Relaxed structures from a DFT study of these cases:
- the reaction Zr(dmae)* + Hdmae(g) → Zr(dmae)2* + H* (on O) (dmae = 2-dimethylaminoethoxide) at a top Zr atom (originally bonded to 6 O) on bare monoclinic ZrO2(-111)
- a top Zr atom (originally bonded to 6 O) carrying 1 dmae (the surface has 1 H on its O atoms; dmae = 2-dimethylaminoethoxide) on bare monoclinic ZrO2(-111)
- a top Zr atom (originally bonded to 6 O) carrying 2 dmae (the surface has 2 H on its O atoms; dmae = 2-dimethylaminoethoxide) on bare monoclinic ZrO2(-111)

They can include metastable forms and reference structures, such as a clean host or a free molecule. Learned potentials proposed many of the starting structures, and made any amorphous part.

A slab (C8H22N2O74Zr36), relaxed in r2SCAN+rVV10 with the first 36 atoms held:
142
Lattice="11.9703 0 0 -4.9808 11.1149 0 0 0 27.5" pbc="T T F"
O 8.003 3.232 6
O 2.352 6.937 6
O -3.298 10.642 6
O 10.682 0.442 6.446
O 5.031 4.147 6.446
O -0.619 7.852 6.446
O 4.436 0.532 6.537
O -1.214 4.237 6.537
O 5.106 7.942 6.537
O 8.232 0.659 6.926
Zr 9.528 2.347 6.899
O 2.582 4.364 6.926
Zr 3.877 6.052 6.899
O -3.069 8.069 6.926
Zr -1.773 9.757 6.899
O 1.8 2.027 7.142
O 8.12 5.732 7.142
O 2.47 9.437 7.142
Zr 3.832 2.599 7.155
Zr -1.819 6.304 7.155
Zr 4.501 10.009 7.155
Zr 6.307 0.128 7.431
Zr 0.589 0.353 7.428
Zr 0.657 3.833 7.431
Zr 6.909 4.058 7.428
Zr 6.976 7.538 7.431
Zr 1.258 7.763 7.428
O 5.876 2.143 7.948
O 0.226 5.848 7.948
O 6.546 9.553 7.948
O -0.562 2.257 8.149
O 5.758 5.962 8.149
O 0.108 9.667 8.149
O 8.593 3.098 8.498
O 2.943 6.803 8.498
O -2.708 10.508 8.498
O 3.776 2.959 9.131
O -1.898 6.628 9.136
O 4.439 10.36 9.141
O 6.7 0.211 9.517
O 1.036 3.92 9.516
O 7.361 7.613 9.517
O 0.243 0.313 9.749
O 6.573 4.01 9.727
O 0.909 7.712 9.735
Zr 5.553 2.059 10.046
Zr -0.103 5.771 10.04
Zr 6.221 9.479 10.053
O 4.264 0.472 10.221
O 4.924 7.879 10.235
Zr -0.278 2.301 10.35
O -1.388 4.156 10.288
Zr 6.039 5.993 10.271
Zr 0.39 9.708 10.32
Zr 8.618 3.549 10.508
Zr 2.946 7.306 10.519
O -1.574 9.129 10.545
Zr -2.691 10.994 10.491
O 9.736 1.706 10.595
O 4.093 5.444 10.579
Zr 2.8 3.873 10.738
Zr 8.429 0.122 10.778
Zr -2.864 7.576 10.767
O 1.816 1.899 11.057
O 8.115 5.55 11.094
O 2.442 9.289 11.084
O 7.303 1.99 11.323
O 1.644 5.692 11.314
O -3.998 9.409 11.312
O 4.589 3.003 11.611
O -1.096 6.675 11.605
O 5.213 10.328 11.652
O 6.102 6.476 12.311
O 0.375 10.124 12.347
O -0.226 2.661 12.405
O -2.363 11.077 12.604
O 8.893 3.624 12.727
O 3.259 7.319 12.668
O 2.497 3.758 12.843
O 8.069 0.02 12.872
O -3.248 7.443 12.855
Zr 1.523 1.761 13.226
Zr 7.842 5.487 13.236
Zr 2.04 9.257 13.386
Zr 7.682 2.012 13.518
Zr 2.058 5.714 13.5
Zr -3.535 9.505 13.523
O 0.235 0.172 13.62
Zr 4.558 3.279 13.572
Zr -1.095 6.955 13.561
Zr 5.209 10.687 13.608
O 5.712 1.484 13.709
O 0.951 7.504 13.731
O 6.577 3.885 13.79
O 0.081 5.148 13.794
Zr 5.066 7.317 13.785
O 6.476 8.881 13.904
Zr -1.291 3.566 14.03
O -1.512 8.898 13.954
Zr -0.637 10.913 14.003
O 9.668 1.52 14.1
O 4.067 5.377 14.183
O -2.378 5.499 14.309
O 3.979 9.132 14.35
O 3.325 1.819 14.356
O 0.616 2.743 14.88
O 6.611 6.337 14.939
O 1.001 10.099 14.857
O -2.598 10.539 15.243
H 6.227 5.521 15.282
H 1.946 0.188 15.633
O 10.153 3.411 15.935
H 7.511 4.184 16.136
H 5.788 0.897 16.192
N 7.512 2.095 16.192
H 5.477 2.656 16.189
C 1.006 2.987 16.209
N 1.952 5.376 16.164
H 0.642 7.038 16.24
H 7.943 0.05 16.326
H -0.064 4.842 16.323
H 2.352 7.451 16.323
H 2.026 2.611 16.355
H 9.355 1.131 16.49
H 3.548 4.025 16.476
C 6.113 1.859 16.58
C 0.898 4.448 16.641
H 3.99 5.728 16.585
C 1.602 6.726 16.647
C 8.309 0.986 16.752
C 7.893 3.404 16.796
C 3.216 5.003 16.82
H 0.343 2.429 16.883
C 9.374 3.633 17.042
H 9.46 4.676 17.395
H 6.017 1.861 17.675
H 0.907 4.463 17.744
H 1.548 6.742 17.744
H 8.199 0.939 17.845
H 7.386 3.511 17.767
H 9.709 2.994 17.876
H 3.073 4.962 17.91

A slab (C8H22N2O74Zr36), relaxed in r2SCAN+rVV10 with the first 36 atoms held:
142
Lattice="11.9703 0 0 -4.9808 11.1149 0 0 0 27.5" pbc="T T F"
O 8.003 3.232 6
O 2.352 6.937 6
O -3.298 10.642 6
O 10.682 0.442 6.446
O 5.031 4.147 6.446
O -0.619 7.852 6.446
O 4.436 0.532 6.537
O -1.214 4.237 6.537
O 5.106 7.942 6.537
O 8.232 0.659 6.926
Zr 9.528 2.347 6.899
O 2.582 4.364 6.926
Zr 3.877 6.052 6.899
O -3.069 8.069 6.926
Zr -1.773 9.757 6.899
O 1.8 2.027 7.142
O 8.12 5.732 7.142
O 2.47 9.437 7.142
Zr 3.832 2.599 7.155
Zr -1.819 6.304 7.155
Zr 4.501 10.009 7.155
Zr 6.307 0.128 7.431
Zr 0.589 0.353 7.428
Zr 0.657 3.833 7.431
Zr 6.909 4.058 7.428
Zr 6.976 7.538 7.431
Zr 1.258 7.763 7.428
O 5.876 2.143 7.948
O 0.226 5.848 7.948
O 6.546 9.553 7.948
O -0.562 2.257 8.149
O 5.758 5.962 8.149
O 0.108 9.667 8.149
O 8.593 3.098 8.498
O 2.943 6.803 8.498
O -2.708 10.508 8.498
O 3.777 2.954 9.135
O -1.892 6.639 9.144
O 4.444 10.357 9.145
O 6.704 0.212 9.514
O 1.034 3.925 9.521
O 7.37 7.619 9.526
O 0.236 0.313 9.75
O 6.568 4.005 9.731
O 0.911 7.717 9.734
Zr 5.544 2.054 10.043
Zr -0.124 5.789 10.055
Zr 6.223 9.489 10.08
O 4.256 0.477 10.195
O 4.927 7.877 10.212
O -1.398 4.162 10.257
Zr 6.039 6.001 10.266
Zr 0.392 9.716 10.313
Zr -0.283 2.307 10.353
Zr 8.623 3.567 10.492
Zr 2.961 7.317 10.499
Zr -2.693 11.001 10.487
O 9.73 1.714 10.609
O 4.089 5.429 10.571
O -1.561 9.137 10.557
Zr 2.805 3.85 10.731
Zr 8.466 0.091 10.781
Zr -2.835 7.569 10.797
O 1.792 1.9 11.049
O 8.097 5.569 11.075
O 2.439 9.291 11.084
O 7.29 1.967 11.308
O 1.654 5.692 11.293
O -3.98 9.41 11.308
O 4.593 2.971 11.657
O -1.082 6.656 11.663
O 5.215 10.317 11.689
O 6.046 6.445 12.321
O 0.404 10.21 12.33
O -0.238 2.709 12.409
O 3.286 7.319 12.624
O -2.373 11.108 12.593
O 8.86 3.631 12.666
O 2.48 3.74 12.836
O 8.1 0.03 12.888
O -3.294 7.45 12.867
Zr 1.479 1.753 13.233
Zr 7.804 5.488 13.205
Zr 7.639 2.034 13.374
Zr 2.039 5.732 13.37
Zr 2.039 9.272 13.378
O 0.21 0.134 13.521
Zr -3.554 9.496 13.468
Zr 4.512 3.297 13.631
Zr -1.075 6.956 13.701
O 0.974 7.509 13.734
Zr 5.191 10.724 13.741
O 6.554 3.899 13.8
Zr 5.044 7.321 13.806
O 5.716 1.533 13.879
O 0.151 5.095 13.87
O -1.505 8.916 13.855
O 6.449 8.874 13.897
Zr -0.634 10.937 13.991
Zr -1.332 3.587 14.065
O 9.512 1.64 14.231
O -2.402 5.471 14.189
O 3.922 5.391 14.3
O 3.957 9.109 14.334
O 3.278 1.823 14.364
O 0.994 10.097 14.838
O 0.334 2.377 14.944
O 6.616 6.353 14.944
O -2.547 10.523 15.203
H 6.304 5.545 15.368
H 2.082 0.217 15.584
O -1.674 3.856 16.014
N 5.633 10.932 16.245
C 0.311 1.875 16.261
H 0.541 5.202 16.343
N -0.814 6.82 16.3
H 1.273 6.825 16.271
H -0.028 8.777 16.264
H 8.552 0.271 16.396
H -2.864 6.39 16.425
H -4.415 10.069 16.433
H 1.197 1.254 16.45
H 10.178 1.83 16.547
H -1.771 8.691 16.528
H 6.221 8.92 16.468
H 3.971 9.679 16.612
C 11.012 1.165 16.74
C 0.468 6.227 16.703
C -0.819 8.221 16.766
C 6.54 9.91 16.79
C 4.293 10.693 16.83
H 0.41 2.719 16.955
C -1.954 6.13 16.968
C -1.847 4.617 17.148
H 9.194 4.324 17.666
H 11.128 1.083 17.834
H 0.583 6.243 17.797
H -1.034 4.41 17.866
H -0.662 8.255 17.854
H 6.539 9.952 17.888
H 4.323 10.849 17.917
H -2.047 6.534 17.99

A slab (C8H22N2O74Zr36), relaxed in r2SCAN+rVV10 with the first 36 atoms held:
142
Lattice="11.9703 0 0 -4.9808 11.1149 0 0 0 27.5" pbc="T T F"
O 8.003 3.232 6
O 2.352 6.937 6
O -3.298 10.642 6
O 10.682 0.442 6.446
O 5.031 4.147 6.446
O -0.619 7.852 6.446
O 4.436 0.532 6.537
O -1.214 4.237 6.537
O 5.106 7.942 6.537
O 8.232 0.659 6.926
Zr 9.528 2.347 6.899
O 2.582 4.364 6.926
Zr 3.877 6.052 6.899
O -3.069 8.069 6.926
Zr -1.773 9.757 6.899
O 1.8 2.027 7.142
O 8.12 5.732 7.142
O 2.47 9.437 7.142
Zr 3.832 2.599 7.155
Zr -1.819 6.304 7.155
Zr 4.501 10.009 7.155
Zr 6.307 0.128 7.431
Zr 0.589 0.353 7.428
Zr 0.657 3.833 7.431
Zr 6.909 4.058 7.428
Zr 6.976 7.538 7.431
Zr 1.258 7.763 7.428
O 5.876 2.143 7.948
O 0.226 5.848 7.948
O 6.546 9.553 7.948
O -0.562 2.257 8.149
O 5.758 5.962 8.149
O 0.108 9.667 8.149
O 8.593 3.098 8.498
O 2.943 6.803 8.498
O -2.708 10.508 8.498
O 3.78 2.959 9.128
O -1.897 6.629 9.14
O 4.439 10.365 9.14
O 6.702 0.216 9.516
O 1.033 3.926 9.516
O 7.367 7.609 9.521
O 0.239 0.314 9.75
O 6.572 4.012 9.729
O 0.908 7.716 9.733
Zr -0.116 5.775 10.031
Zr 5.56 2.058 10.051
Zr 6.226 9.485 10.052
O 4.263 0.473 10.207
O 4.933 7.876 10.212
O -1.394 4.158 10.277
Zr 6.035 5.995 10.284
Zr 0.389 9.713 10.321
Zr -0.278 2.306 10.358
Zr 8.617 3.549 10.514
Zr 2.96 7.331 10.501
Zr -2.691 10.997 10.489
O 9.741 1.707 10.609
O 4.089 5.443 10.582
O -1.572 9.124 10.551
Zr 2.808 3.856 10.723
Zr 8.43 0.123 10.779
Zr -2.862 7.576 10.78
O 1.813 1.9 11.047
O 8.099 5.553 11.105
O 2.44 9.302 11.079
O 7.307 1.992 11.323
O 1.648 5.7 11.292
O -3.999 9.406 11.303
O 4.585 2.993 11.616
O -1.09 6.653 11.628
O 5.199 10.303 11.656
O 0.38 10.151 12.342
O -0.211 2.707 12.406
O 6.055 6.457 12.355
O 3.294 7.334 12.626
O -2.352 11.081 12.585
O 8.911 3.622 12.742
O 2.505 3.761 12.831
O 8.077 0.037 12.88
O -3.262 7.45 12.86
Zr 1.521 1.751 13.232
Zr 7.837 5.479 13.243
Zr 2.054 5.749 13.369
Zr 2.033 9.287 13.4
O 0.213 0.169 13.51
Zr 7.683 2.029 13.528
Zr -3.545 9.512 13.512
Zr 4.551 3.288 13.583
Zr -1.079 6.964 13.585
Zr 5.205 10.691 13.612
O 5.709 1.506 13.713
O 6.555 3.903 13.721
O 0.967 7.525 13.714
Zr 5.035 7.293 13.847
O 0.148 5.162 13.924
O -1.496 8.896 13.921
O 6.477 8.896 14.006
Zr -0.655 10.927 13.995
O 9.673 1.525 14.136
Zr -1.268 3.573 14.068
O 3.329 1.82 14.342
O 3.927 5.433 14.302
O -2.367 5.508 14.304
O 3.973 9.121 14.343
O 0.587 2.641 14.905
O 6.687 6.348 14.949
O 0.993 10.13 14.856
O -2.642 10.531 15.177
H 7.187 7.033 15.406
H 1.9 0.102 15.739
O 10.174 3.483 15.973
C 1.095 3.112 16.136
H 2.188 3.189 16.067
H 7.476 4.299 16.057
H 5.734 1.04 16.167
N 7.484 2.206 16.169
H 5.461 2.811 16.17
H 0.696 4.112 16.338
H 7.894 0.162 16.379
H 9.313 1.235 16.517
C 6.08 1.995 16.553
C 7.863 3.537 16.736
C 8.264 1.11 16.776
C 9.338 3.762 17.027
H -0.368 1.988 17.158
N 1.423 0.928 17.264
H 3.307 1.837 17.262
C 0.696 2.194 17.276
H 9.421 4.819 17.333
H 6.706 10.858 17.491
H 5.985 2 17.648
H 3.303 0.128 17.704
H 7.338 3.668 17.696
C 2.764 1.07 17.814
H 8.143 1.103 17.868
H 9.632 3.163 17.905
H -3.733 10.058 17.881
C -4.287 10.994 17.959
H 0.835 2.716 18.241
H 2.742 1.348 18.881
H 0.54 0.11 19.027

A slab (C8H22N2O74Zr36), relaxed in r2SCAN+rVV10 with the first 36 atoms held:
142
Lattice="11.9703 0 0 -4.9808 11.1149 0 0 0 27.5" pbc="T T F"
O 8.003 3.232 6
O 2.352 6.937 6
O -3.298 10.642 6
O 10.682 0.442 6.446
O 5.031 4.147 6.446
O -0.619 7.852 6.446
O 4.436 0.532 6.537
O -1.214 4.237 6.537
O 5.106 7.942 6.537
O 8.232 0.659 6.926
Zr 9.528 2.347 6.899
O 2.582 4.364 6.926
Zr 3.877 6.052 6.899
O -3.069 8.069 6.926
Zr -1.773 9.757 6.899
O 1.8 2.027 7.142
O 8.12 5.732 7.142
O 2.47 9.437 7.142
Zr 3.832 2.599 7.155
Zr -1.819 6.304 7.155
Zr 4.501 10.009 7.155
Zr 6.307 0.128 7.431
Zr 0.589 0.353 7.428
Zr 0.657 3.833 7.431
Zr 6.909 4.058 7.428
Zr 6.976 7.538 7.431
Zr 1.258 7.763 7.428
O 5.876 2.143 7.948
O 0.226 5.848 7.948
O 6.546 9.553 7.948
O -0.562 2.257 8.149
O 5.758 5.962 8.149
O 0.108 9.667 8.149
O 8.593 3.098 8.498
O 2.943 6.803 8.498
O -2.708 10.508 8.498
O 3.78 2.962 9.133
O -1.892 6.644 9.146
O 4.449 10.361 9.144
O 6.706 0.216 9.513
O 1.034 3.927 9.519
O 7.372 7.623 9.528
O 6.567 4.009 9.731
O 0.908 7.715 9.735
O 0.237 0.31 9.752
Zr 5.541 2.058 10.043
Zr -0.126 5.79 10.056
Zr 6.225 9.487 10.08
O 4.254 0.477 10.18
O -1.398 4.161 10.246
O 4.925 7.875 10.197
Zr -0.279 2.307 10.349
Zr 6.036 6.005 10.269
Zr 0.392 9.718 10.31
Zr 8.625 3.573 10.49
Zr 2.96 7.319 10.499
Zr -2.69 11.005 10.489
O 9.735 1.714 10.616
O 4.091 5.431 10.585
O -1.561 9.135 10.566
Zr 2.803 3.85 10.731
Zr 8.468 0.092 10.776
Zr -2.834 7.567 10.802
O 1.799 1.902 11.043
O 8.092 5.575 11.079
O 2.439 9.293 11.071
O 7.293 1.975 11.302
O 1.647 5.692 11.294
O -3.979 9.409 11.321
O 4.578 2.957 11.656
O -1.092 6.636 11.673
O 5.211 10.294 11.692
O 6.048 6.485 12.327
O 0.408 10.226 12.32
O -0.208 2.736 12.397
O 2.625 0.008 12.593
O 3.285 7.331 12.619
O 8.882 3.64 12.658
O 2.478 3.756 12.836
O 8.084 0.029 12.874
O -3.279 7.461 12.883
Zr 1.488 1.764 13.24
Zr 7.806 5.486 13.212
Zr 7.644 2.039 13.357
Zr 2.027 5.742 13.367
Zr 2.044 9.275 13.358
O 0.215 0.141 13.479
Zr -3.538 9.517 13.464
Zr 4.519 3.328 13.628
O 6.544 3.915 13.684
Zr -1.089 6.968 13.715
O 0.956 7.521 13.675
Zr 5.192 10.733 13.738
Zr 5.034 7.31 13.822
O 5.731 1.559 13.906
O -1.506 8.931 13.888
Zr -1.338 3.579 14.034
O 0.159 5.112 13.971
O 6.491 8.892 14.015
Zr -0.611 10.964 13.989
O 9.555 1.622 14.132
O -2.4 5.469 14.219
O 3.92 5.425 14.282
O 3.961 9.113 14.318
O 3.287 1.857 14.363
O 1.005 10.103 14.826
O 6.666 6.351 14.931
O 0.316 2.349 14.954
O -2.473 10.604 15.218
H 7.154 7.094 15.301
H 2.247 0.333 15.6
O 10.054 3.656 15.963
H 0.322 8.607 16.164
H -4.372 10.827 16.169
C 0.297 1.874 16.285
N -0.963 6.926 16.292
N 5.549 10.988 16.255
H 1.132 7.055 16.417
H -3.043 7.245 16.414
H -2.057 8.725 16.361
H 9.507 1.704 16.53
H 6.274 9.017 16.453
H 8.489 0.241 16.595
C -0.1 0.418 16.591
H 1.313 1.964 16.704
H -0.03 5.097 16.703
H 8.935 5.23 16.651
C 0.258 7.653 16.684
H 4.522 9.204 16.68
C -2.118 7.712 16.756
C 9.455 0.674 16.871
H -0.349 2.536 16.865
C 9.852 4.676 16.888
C 5.495 9.65 16.877
C -0.928 5.63 17.025
H 0.017 0.359 17.688
H 0.271 7.816 17.772
H 9.695 4.219 17.877
H -2.144 7.75 17.855
H 9.55 0.639 17.967
H 5.647 9.731 17.961
H -0.801 5.883 18.09

A slab (C8H22N2O74Zr36), relaxed in r2SCAN+rVV10 with the first 36 atoms held:
142
Lattice="11.9703 0 0 -4.9808 11.1149 0 0 0 27.5" pbc="T T F"
O 8.003 3.232 6
O 2.352 6.937 6
O -3.298 10.642 6
O 10.682 0.442 6.446
O 5.031 4.147 6.446
O -0.619 7.852 6.446
O 4.436 0.532 6.537
O -1.214 4.237 6.537
O 5.106 7.942 6.537
O 8.232 0.659 6.926
Zr 9.528 2.347 6.899
O 2.582 4.364 6.926
Zr 3.877 6.052 6.899
O -3.069 8.069 6.926
Zr -1.773 9.757 6.899
O 1.8 2.027 7.142
O 8.12 5.732 7.142
O 2.47 9.437 7.142
Zr 3.832 2.599 7.155
Zr -1.819 6.304 7.155
Zr 4.501 10.009 7.155
Zr 6.307 0.128 7.431
Zr 0.589 0.353 7.428
Zr 0.657 3.833 7.431
Zr 6.909 4.058 7.428
Zr 6.976 7.538 7.431
Zr 1.258 7.763 7.428
O 5.876 2.143 7.948
O 0.226 5.848 7.948
O 6.546 9.553 7.948
O -0.562 2.257 8.149
O 5.758 5.962 8.149
O 0.108 9.667 8.149
O 8.593 3.098 8.498
O 2.943 6.803 8.498
O -2.708 10.508 8.498
O 3.767 2.938 9.139
O -1.891 6.623 9.137
O 4.426 10.35 9.133
O 6.69 0.211 9.51
O 1.037 3.905 9.524
O 7.35 7.594 9.508
O 0.249 0.321 9.736
O 6.572 4.007 9.727
O 0.915 7.704 9.727
Zr 5.546 2.059 10.052
Zr -0.107 5.767 10.055
Zr 6.216 9.48 10.054
O 4.268 0.466 10.27
O -1.38 4.164 10.313
Zr 6.041 5.982 10.276
O 4.931 7.877 10.291
Zr 0.407 9.691 10.277
Zr -0.276 2.291 10.354
Zr 8.616 3.561 10.505
Zr 2.95 7.288 10.515
O -1.557 9.13 10.546
Zr -2.695 10.972 10.508
O 9.728 1.731 10.561
O 4.075 5.429 10.55
Zr -2.86 7.577 10.747
Zr 8.435 0.141 10.766
Zr 2.796 3.852 10.758
O 1.819 1.865 11.097
O 8.122 5.564 11.095
O 2.461 9.28 11.072
O -3.998 9.397 11.246
O 7.309 1.996 11.316
O 1.64 5.676 11.326
O 4.585 3.007 11.628
O -1.069 6.715 11.625
O 5.234 10.443 11.608
O 6.05 6.329 12.325
O 0.403 10.084 12.31
O -0.241 2.61 12.419
O 8.901 3.636 12.73
O 3.227 7.309 12.677
O -2.425 11.007 12.693
O -3.207 7.466 12.824
O 8.069 0.009 12.861
O 2.475 3.723 12.868
Zr 1.495 1.717 13.271
Zr 7.814 5.481 13.257
Zr 2.099 9.22 13.371
Zr 7.705 2.03 13.518
Zr 2.029 5.696 13.503
O 6.323 8.84 13.494
Zr 4.543 3.273 13.593
Zr -1.117 7.029 13.59
Zr -3.642 9.411 13.57
Zr 5.186 10.675 13.586
O 5.729 1.488 13.66
O 0.931 7.522 13.747
O 0.236 0.124 13.805
O 6.57 3.879 13.767
O 0.043 5.189 13.785
Zr 5.051 7.274 13.777
Zr -0.517 10.92 13.862
Zr -1.299 3.594 14.018
O 9.659 1.525 14.091
O 4.035 5.34 14.165
O -1.575 9.024 14.204
O -2.383 5.556 14.309
O 3.326 1.725 14.37
O 3.977 9.122 14.381
O 1.047 10.111 14.813
O 0.594 2.78 14.878
O 6.711 6.484 14.895
H 7.233 7.247 15.268
O 8.026 8.774 15.516
O 10.094 3.448 15.903
H -3.124 8.698 16.012
H 5.779 0.931 16.149
H 5.443 2.688 16.139
H 7.388 4.249 16.061
N 7.484 2.159 16.159
C 0.942 2.98 16.226
N 1.961 5.327 16.163
H -0.071 4.863 16.345
H 0.726 7.043 16.263
H 2.455 7.382 16.313
H 7.962 0.129 16.36
H 1.935 2.552 16.404
H 3.49 3.899 16.449
H 9.344 1.247 16.511
C 6.087 1.899 16.534
H 4.032 5.572 16.522
C 7.816 3.499 16.729
C 0.881 4.441 16.659
C 1.679 6.69 16.651
C 8.299 1.087 16.763
C 3.223 4.898 16.789
H 0.229 2.443 16.864
C 9.292 3.77 16.974
H 9.365 4.842 17.227
H 5.981 1.907 17.628
H 7.31 3.603 17.701
H 0.901 4.46 17.761
H 1.651 6.71 17.75
H 8.172 1.07 17.854
H 9.625 3.212 17.864
H 3.106 4.873 17.882

A slab (C8H22N2O74Zr36), relaxed in r2SCAN+rVV10 with the first 36 atoms held:
142
Lattice="11.9703 0 0 -4.9808 11.1149 0 0 0 27.5" pbc="T T F"
O 8.003 3.232 6
O 2.352 6.937 6
O -3.298 10.642 6
O 10.682 0.442 6.446
O 5.031 4.147 6.446
O -0.619 7.852 6.446
O 4.436 0.532 6.537
O -1.214 4.237 6.537
O 5.106 7.942 6.537
O 8.232 0.659 6.926
Zr 9.528 2.347 6.899
O 2.582 4.364 6.926
Zr 3.877 6.052 6.899
O -3.069 8.069 6.926
Zr -1.773 9.757 6.899
O 1.8 2.027 7.142
O 8.12 5.732 7.142
O 2.47 9.437 7.142
Zr 3.832 2.599 7.155
Zr -1.819 6.304 7.155
Zr 4.501 10.009 7.155
Zr 6.307 0.128 7.431
Zr 0.589 0.353 7.428
Zr 0.657 3.833 7.431
Zr 6.909 4.058 7.428
Zr 6.976 7.538 7.431
Zr 1.258 7.763 7.428
O 5.876 2.143 7.948
O 0.226 5.848 7.948
O 6.546 9.553 7.948
O -0.562 2.257 8.149
O 5.758 5.962 8.149
O 0.108 9.667 8.149
O 8.593 3.098 8.498
O 2.943 6.803 8.498
O -2.708 10.508 8.498
O 3.777 2.963 9.13
O -1.897 6.629 9.136
O 4.44 10.362 9.142
O 6.701 0.212 9.517
O 1.036 3.922 9.515
O 7.361 7.614 9.518
O 0.242 0.314 9.749
O 6.571 4.009 9.727
O 0.908 7.712 9.735
Zr 5.554 2.06 10.047
Zr -0.104 5.771 10.039
Zr 6.221 9.48 10.053
O 4.265 0.471 10.215
O 4.925 7.877 10.229
O -1.389 4.157 10.283
Zr 6.038 5.994 10.272
Zr 0.39 9.71 10.319
Zr -0.277 2.302 10.35
Zr 8.619 3.547 10.507
Zr 2.946 7.31 10.518
O -1.575 9.131 10.547
Zr -2.689 10.997 10.489
O 9.739 1.704 10.598
O 4.095 5.444 10.586
Zr 2.8 3.872 10.737
Zr 8.43 0.121 10.779
Zr -2.863 7.577 10.767
O 1.818 1.902 11.053
O 8.11 5.55 11.093
O 2.441 9.292 11.081
O 7.306 1.988 11.32
O 1.643 5.693 11.314
O -4 9.412 11.31
O 4.58 2.993 11.611
O -1.096 6.675 11.606
O 5.211 10.313 11.66
O 6.1 6.489 12.321
O 0.374 10.127 12.348
O -0.218 2.674 12.4
O -2.352 11.085 12.6
O 8.913 3.622 12.726
O 3.254 7.328 12.661
O 2.498 3.761 12.846
O 8.069 0.02 12.875
O -3.248 7.452 12.851
Zr 1.528 1.766 13.225
Zr 7.838 5.476 13.234
Zr 2.041 9.259 13.387
Zr 7.684 2.013 13.517
Zr 2.057 5.718 13.49
Zr -3.534 9.514 13.51
O 0.234 0.176 13.58
Zr 4.563 3.289 13.571
Zr -1.096 6.963 13.561
Zr 5.213 10.688 13.614
O 5.715 1.489 13.713
O 6.573 3.889 13.709
O 0.949 7.506 13.74
O 0.077 5.153 13.798
Zr 5.058 7.298 13.797
Zr -1.291 3.574 14.023
O -1.515 8.904 13.964
O 6.493 8.893 13.988
Zr -0.635 10.921 14.004
O 9.672 1.514 14.105
O 4.073 5.4 14.156
O -2.387 5.517 14.318
O 3.985 9.119 14.343
O 3.327 1.823 14.358
O 0.594 2.722 14.883
O 6.679 6.35 14.941
O 1.003 10.104 14.856
O -2.62 10.544 15.24
H 7.19 7.037 15.382
H 1.92 0.192 15.63
O 10.127 3.43 15.926
H 7.412 4.242 16.036
N 2.008 5.284 16.144
H 5.801 0.913 16.196
N 7.496 2.153 16.168
H 5.449 2.665 16.161
C 0.958 2.949 16.222
H -0.031 4.849 16.325
H 0.803 7.021 16.265
H 2.539 7.329 16.295
H 7.984 0.128 16.38
H 1.953 2.522 16.398
H 3.515 3.828 16.396
H 9.363 1.254 16.515
H 4.083 5.493 16.496
C 6.104 1.89 16.563
C 0.916 4.416 16.642
C 1.755 6.649 16.641
C 7.832 3.501 16.719
C 8.32 1.09 16.774
C 3.267 4.826 16.755
H 0.247 2.431 16.877
C 9.307 3.77 16.976
H 9.379 4.847 17.215
H 6.012 1.912 17.657
H 7.318 3.624 17.686
H 0.935 4.44 17.745
H 1.741 6.667 17.74
H 3.155 4.781 17.849
H 8.2 1.079 17.867
H 9.624 3.227 17.882
